Simulation summary

| compound | space group | theory | result |
|---|---|---|---|
| InRhTiZn | F-43m | r2SCAN meta-GGA | electronic DOS at the Fermi energy 0.31 per eV per atom |
| Pd3Sc2Zr | P4/mmm | r2SCAN meta-GGA | total magnetic moment per atom 0.00 μB/atom |